DFT results

Calculations on the Bi₂AsS(11-20) surface (No. 166) (t_film = 8.0 Å) with r2SCAN yield a density of electronic states g(E) within roughly 0.2 eV on either side of the Fermi level of 0.378 states/eV per atom.
With HSE06, we obtain for a (110)-oriented surface of lanthanum disilicate (La₂Si₂O₇) (No. 12) (t_film = 17.0 Å) a calculated lowest direct band-gap energy E_dir of 5.356 eV.